DFT results

formula  space group  case  functional  remark  result
InGaSSe  C2/m  As-on-S substitution (As_S), 1 of 6 replaced  DD-RSH-CAM  -  calculated widest gap near the Fermi level 1.304 eV; calculated gap between filled and empty levels 0.000 eV
Rb4IrO4  I4/m  -  hybrid DFT (HSE06)  not the ground state  lattice constant a 8.320 Å; lattice constant c 5.628 Å; density 5.098 g/cm³; mean distance to the nearest neighbour 2.266 Å; shortest distance between two atoms 1.908 Å